Simulation summary

monoclinic In4Al2N5P (space group Cm, no. 8), Zn_Al center (site 2 of 2), 1/4 substitution by LDA (remark: doubtful) => N(E) within ~0.4 eV of EF 0.044 states/eV per atom